Al$_3$Ta (#139), D022 structure, in compression along [100], other stresses relaxed by RPBE (remark: not checked against measurements) => ideal compressive strength (first peak of the true stress) 18.2 GPa, engineering compressive strain at the peak stress 11 %
Rh (#225), in compression along [110], other stresses relaxed by DFT (PBEsol) (remark: not checked against measurements; in r2SCAN an instability sets in before the peak) => ideal compressive strength (first peak of the true stress) 138.9 GPa, engineering compressive strain at the peak stress 18 %